Simulation summary

* PtNi4Si10 in R-3m, rhombohedral: LAK (remark: doubtful: it includes the strain energy of another functional's geometry) energy of formation -0.19 eV per atom
* AgInSn2 in P-3m1, trigonal: rev-vdW-DF2 (remark: doubtful: it includes the strain energy of another functional's geometry) energy of formation 0.06 eV per atom
* Hf2ZrO6 in P-3m1, trigonal: GGA-PBE (remark: doubtful: it includes the strain energy of another functional's geometry) energy of formation -3.45 eV per atom
* CaGe2 in P-3m1, trigonal: LDA energy of formation -0.52 eV per atom
* Cu2In in Amm2, orthorhombic: PET-OMat-S (machine-learned potential) energy of formation 0.11 eV per atom [measured: Cu2In (η, P63/mmc): formation enthalpy = -24 kJ/mol]
* CaSnSe2Te, two-dimensional (2D) nanosheet: rev-vdW-DF2 energy of formation -0.63 eV per atom
* AgGaO2 in P3m1: GGA-PBEsol energy of formation -0.99 eV per atom
* KYPb2O6 in I-42m, tetragonal: AM05 (remark: doubtful: it includes the strain energy of another functional's geometry) energy of formation -1.53 eV per atom
* Ba2TiZrO6 in P4/mmm: SevenNet-l3i5 (machine-learned potential) energy of formation -3.14 eV per atom
* W6RuPt in P4/mmm, tetragonal: MACE-MPA-0 (machine-learned potential) energy of formation 0.12 eV per atom
* ordered PtGe0.25Si0.75 in Pm, monoclinic: GGA-PBE energy of formation -0.61 eV per atom
* TiSnSe4 in Imma, orthorhombic: PET-MAD-S 1.6 (machine-learned potential) energy of formation -0.83 eV per atom
* CrNbS4 in Cmmm, orthorhombic: PET-OMat-S (machine-learned potential) energy of formation -0.68 eV per atom
* HfZrCrN3 in Imm2: SevenNet-l3i5 (machine-learned potential) energy of formation -1.28 eV per atom
* PbWS2Se2 in Cm: LDA (remark: doubtful: it includes the strain energy of another functional's geometry) energy of formation -0.30 eV per atom
* As2GaN3 in P3m1, trigonal: GGA-PBEsol energy of formation 0.36 eV per atom
* Pb2GeSn in P-6m2: r²SCAN energy of formation 0.20 eV per atom
* Al5NP3As in Imm2, orthorhombic: GGA-PBEsol energy of formation -0.57 eV per atom
* InGaMgO4 in R3m, rhombohedral: GGA-PBEsol energy of formation -2.11 eV per atom
* CrTaSe4 in Cmmm, orthorhombic: vdW-DF (remark: doubtful: it includes the strain energy of another functional's geometry) energy of formation -0.49 eV per atom
* HfPtSe4 in P-3m1, trigonal: PBE+D3(BJ) energy of formation -0.84 eV per atom
* Ge2SiN4 in Pm, monoclinic: GGA-PBEsol (remark: doubtful) energy of formation -0.54 eV per atom
* TiReS4 in P-6m2, hexagonal: MACE-MPA-0 (machine-learned potential) (remark: doubtful: it includes the strain energy of another functional's geometry) energy of formation -0.70 eV per atom
* La3ScO6 in P3m1, trigonal: SevenNet-0 (machine-learned potential) energy of formation -3.39 eV per atom